With RPBE-D3//r²SCAN+rVV10, we obtain for 2,2,6,6-tetramethyl-3,5-heptanedione (enol) adsorbed on amorphous SiO2 with 4.1 F per nm² (coverage 0.69 per nm², intact) (remark: not checked against measurements; one small patch, and a learned potential made the glass; the surface is metastable, as it has a lower form) an adsorption energy (negative if bound) of -0.76 eV.